DFT results

r²SCAN predicts that a neutral Fe vacancy in FeCoPt2 (I4/mmm) (32-atom cell) has an average nearest-neighbor outward relaxation at the defect site of -0.007 Å and a largest displacement of a host atom of 0.044 Å.
HSE03 predicts that a neutral Ni-on-Sn antisite defect (Ni$_\text{Sn}$) (site 3 of 3) in Sr$_{2}$PdNi$_{3}$Sn$_{4}$ (P-4m2) (30-atom supercell) has a DOS within ~0.4 eV of E$_{F}$ of 0.478 states/eV per atom.